Computed values

CdZn3S4 (space group I-42m) by r2SCAN+rVV10 -> magnetic moment per atom 0.0 Bohr magnetons per atom
LaY2Hf6N9 (space group P-31m) by r2SCAN -> modulus of rigidity (G) 155 GPa, E 379 GPa
AuGeP (space group R3m) by r2SCAN -> volumetric mass density 7.63 g cm⁻³, energy relative to competing phases 52 meV atom⁻¹, crystal binding energy relative to isolated atoms 3.69 eV/atom
BeS5Zn4 (space group I-4m2, no. 119) by r2SCAN+rVV10 -> volumetric mass density 3.91 g cm⁻³, energy relative to competing phases 21 meV atom⁻¹, crystal binding energy relative to isolated atoms 3.61 eV/atom
Na3LiMo6Se8 (space group P-1) by r2SCAN -> modulus of rigidity (G) 29 GPa, E 72 GPa
As3BiCa4Sr12Te10 (space group R-3m, no. 166) by r2SCAN+rVV10 -> incompressibility 37 GPa
Ga7InO12 (space group P-1, no. 2) by HSE06 -> volumetric mass density 6.02 g cm⁻³, energy relative to competing phases 7 meV atom⁻¹
Co4NiPt (space group C2, no. 5) by r2SCAN -> incompressibility 225 GPa
Ac6AgS4 (space group I4/mmm, no. 139) by r2SCAN+rVV10 -> volumetric mass density 7.87 g cm⁻³, crystal binding energy relative to isolated atoms 5.18 eV/atom
Na3Ti8B18 (space group P-6m2), (0001) surface by r2SCAN+rVV10 -> surface energy σ 0.3 J/m^2
FeMn2Rh3(0001) surface (space group P-3m1, no. 164) by r2SCAN -> electron work function 4.1 eV
Be3Cu13Ge2(0001) surface (space group P-6m2, no. 187) by RPBE -> RPBE adsorption energy of F -1.38 eV
Ga2GeZr (space group I-4m2, no. 119) by r2SCAN -> modulus of rigidity (G) 67 GPa, E 167 GPa
BaLu2O4 (space group Cmcm, no. 63) by HSE06 -> computed VBM–CBM gap 4.4 eV
Ge2Ir2KZn (space group P4/nmm, no. 129) by r2SCAN+rVV10 -> magnetic moment per atom 0.0 Bohr magnetons per atom
CuMo7O48Ta16 (space group P1, no. 1) by r2SCAN+U (remark: the magnetic order is undecided) -> magnetic energy difference ΔE = E_other − EFM (lowest-energy other order) -6 meV per magnetic atom